When a film with its surfaces parallel to the (010) planes of Y$_{7}$Pd$_{2}$S$_{2}$ (slab thickness of about 15 Å, indexed in the ordered cell, Y atoms nearest the surface replaced with La) is calculated with HSE06 hybrid DFT, the near-Fermi-level density of states (DOS, window half-width ≈ 0.2 eV) is 0.788 states/eV per atom.

When the (100) facet of CrB-type TiB (6.5 Å thin film) is calculated with r2SCAN meta-GGA, the near-Fermi-level density of states (DOS, window half-width ≈ 0.2 eV) is 0.627 states/eV per atom.

We ran r2SCAN meta-GGA on Ge2SbTe4 (C2/m) and found that its near-Fermi-level density of states (DOS, window half-width ≈ 0.2 eV) is 0.396 states/eV per atom.

We ran DFT (PBEsol) on the (100) facet of TaTi$_{2}$Si$_{3}$ (P2/m) (11.2 Å thin film) (remark: doubtful) and found that its near-Fermi-level density of states (DOS, window half-width ≈ 0.2 eV) is 0.625 states/eV per atom.

We ran DFT-LDA on the (100) facet of Ir$_{3}$Ni (I4/mmm) (9.4 Å thin film) and found that its near-Fermi-level density of states (DOS, window half-width ≈ 0.2 eV) is 1.448 states/eV per atom.

When fluorite-type PtSn$_{2}$ (Fm-3m) is calculated with HSE06 hybrid DFT, the near-Fermi-level density of states (DOS, window half-width ≈ 0.2 eV) is 0.285 states/eV per atom and the average Fermi velocity is 10.34 10⁵ m/s.

When a film with its surfaces parallel to the (001) planes of La$_{3}$Ag$_{2}$Al$_{4}$ (thickness ≈ 8 Å, indices referred to the ordered cell) is calculated with HSE12s, the near-Fermi-level density of states (DOS, window half-width ≈ 0.2 eV) is 0.375 states/eV per atom.

We ran DFT-LDA on the (100) facet of SrAuCuGe$_{2}$ (I-4m2) (8.7 Å thin film) (remark: doubtful) and found that its near-Fermi-level density of states (DOS, window half-width ≈ 0.2 eV) is 0.429 states/eV per atom.